## rhombohedral AlNbCSi in R3m, no. 160, V_Si×, cell size N_atoms = 28
vdW-DF-cx results
density of states within about 0.4 eV of the Fermi level: 0.335 states/eV per atom

## trigonal Ga2NAs in P3m1, no. 156, V_Ga× (3-fold site), cell size N_atoms = 36
r²SCAN results
density of states within about 0.4 eV of the Fermi level: 0.147 states/eV per atom

## C15 ZrZn2, V_Zn×, cell size N_atoms = 24
AM05 results
remark: doubtful
density of states within about 0.4 eV of the Fermi level: 0.979 states/eV per atom

## Nb2CP MAX phase, N_C, 1 out of 8
r²SCAN results
density of states within about 0.4 eV of the Fermi level: 0.347 states/eV per atom

## trigonal NbWS3Te in P3m1, no. 156, Cu_i×, cell size N_atoms = 24
PBE+D3(BJ) results
remark: doubtful
density of states within about 0.4 eV of the Fermi level: 0.487 states/eV per atom

## Ti2HfCN2 in I4/mmm, neutral Ti vacancy, 30-atom cell
r²SCAN results
density of states within about 0.4 eV of the Fermi level: 0.270 states/eV per atom

## iron triantimonide skutterudite, Sn_Sb, 1 out of 24
GGA-PBE results
density of states within about 0.4 eV of the Fermi level: 0.700 states/eV per atom
spin polarisation near the Fermi level: -58.02 %
net spin moment of the cell: 6.592 μB
largest spin moment on one atom: 1.006 μB

## cubic Laves phase SrPd2
GGA-PBE results
density of states within about 0.4 eV of the Fermi level: 0.430 states/eV per atom

## YFe4Al8 in I4/mmm
GGA-PBE results
density of states within about 0.4 eV of the Fermi level: 0.561 states/eV per atom
spin polarisation near the Fermi level: -29.49 %
largest spin moment on one atom: 1.443 μB

## orthorhombic hafnium niobium carbide HfNbC2 in Pmmn, no. 59, V_Hf×, cell size N_atoms = 32
GGA-PBE results
density of states within about 0.4 eV of the Fermi level: 0.269 states/eV per atom

## tetragonal lanthanum manganese silicide LaMn2Si2 in I4/mmm, no. 139, V_Si×, cell size N_atoms = 25
GGA-PBE results
density of states within about 0.4 eV of the Fermi level: 0.782 states/eV per atom
spin polarisation near the Fermi level: -24.71 %
net spin moment of the cell: 20.53 μB
largest spin moment on one atom: 2.492 μB

## orthorhombic beryllium copper oxide Be3CuO4 in Amm2, no. 38, N_O (next to 4 Be), 1 out of 16
r²SCAN results
density of states within about 0.4 eV of the Fermi level: 0.247 states/eV per atom
spin polarisation near the Fermi level: -83.69 %
net spin moment of the cell: 5 μB
largest spin moment on one atom: 0.701 μB

## Mg6CuSb in Amm2
r²SCAN results
density of states within about 0.4 eV of the Fermi level: 0.308 states/eV per atom

## monoclinic indium gold antimonide In2AuSb3 in Cm, no. 8, Cd_In, 1 out of 10
GGA-PBEsol results
density of states within about 0.4 eV of the Fermi level: 0.491 states/eV per atom

## trigonal TaSiC2 in P3m1, no. 156, vanadium atom occupying a Si lattice site, 1 out of 9
GGA-PBEsol results
density of states within about 0.4 eV of the Fermi level: 0.370 states/eV per atom

## cubic Si4GeC3 in P-43m, no. 215, Si_C×, cell size N_atoms = 32
GGA-PBE results
remark: doubtful
density of states within about 0.4 eV of the Fermi level: 0.114 states/eV per atom

## nickeline (nickel monoarsenide) in P63/mmc, no. 194
LAK results
density of states within about 0.4 eV of the Fermi level: 0.464 states/eV per atom

## L10 MnGa in P4/mmm, Mo substituting for Mn, under +1.5% of biaxial strain in the (001) plane, 25% Mo
r²SCAN results
density of states within about 0.4 eV of the Fermi level: 0.438 states/eV per atom
spin polarisation near the Fermi level: -29.89 %
net spin moment of the cell: 10.07 μB
largest spin moment on one atom: 3.461 μB

## orthorhombic strontium aluminum gallium germanide Sr2AlGaGe2 in Pmm2, no. 25
GGA-PBEsol results
density of states within about 0.4 eV of the Fermi level: 0.408 states/eV per atom
energy of mixing from SrAlGe and SrGaGe in the P-6m2 structure: 1.220 meV/atom

## tetragonal lutetium barium copper oxide LuBa2Cu3O6 in P4/mmm, no. 123, Lu_i×, cell size N_atoms = 48
GGA-PBEsol results
density of states within about 0.4 eV of the Fermi level: 0.174 states/eV per atom

## InGa3Te4 in P3m1, Sn substituting for In, 1 in 4
PBE+D3(BJ) results
density of states within about 0.4 eV of the Fermi level: 0.109 states/eV per atom

## Ni2HgPb in P-6m2
r²SCAN results
density of states within about 0.4 eV of the Fermi level: 0.551 states/eV per atom

## cubic scandium titanium nitride Sc3TiN4 in Pm-3m, no. 221, Sc_Ti×, cell size N_atoms = 32
GGA-PBE results
density of states within about 0.4 eV of the Fermi level: 0.157 states/eV per atom

## orthorhombic TiPBr in Pmmn, no. 59, Nb_Ti, 1 out of 8
PBE+D3(BJ) results
remark: doubtful: the average over energy may be far from the value at the Fermi level itself, and can even change the other way
density of states within about 0.4 eV of the Fermi level: 0.285 states/eV per atom

## trigonal HfTe2 (hafnium(IV) telluride) in P-3m1, no. 164, Bi_Te, -2% (0001) epitaxial strain, dopant fraction 1/18
PBE+D3(BJ) results
density of states within about 0.4 eV of the Fermi level: 0.349 states/eV per atom

## orthorhombic tantalum tungsten oxide TaWO4 in Cmmm, no. 65
r²SCAN+rVV10 results
density of states within about 0.4 eV of the Fermi level: 0.398 states/eV per atom

## orthorhombic hafnium niobium nitride HfNbN2 in Pmma, no. 51
GGA-PBE results
density of states within about 0.4 eV of the Fermi level: 0.404 states/eV per atom

## Ti3NbCN3 in R3m, O substituting for N (site 2 of 3), 16.7% O
GGA-PBE results
density of states within about 0.4 eV of the Fermi level: 0.466 states/eV per atom

## trigonal TaWS3Se in P3m1, no. 156, Cl_S (site 2 of 3), 1 out of 12
PBE+D3(BJ) results
density of states within about 0.4 eV of the Fermi level: 0.323 states/eV per atom

## MnFePdNi2Pt3 in Amm2
PW91 results
density of states within about 0.4 eV of the Fermi level: 0.833 states/eV per atom
spin polarisation near the Fermi level: -18.88 %
largest spin moment on one atom: 3.603 μB

## orthorhombic YNi2Pt3 intermetallic in Cmmm, no. 65
GGA-PBE results
density of states within about 0.4 eV of the Fermi level: 0.929 states/eV per atom
largest spin moment on one atom: 0.000 μB

## omega-phase titanium, V_Ti× (14-fold site), cell size N_atoms = 36
GGA-PBEsol results
density of states within about 0.4 eV of the Fermi level: 1.220 states/eV per atom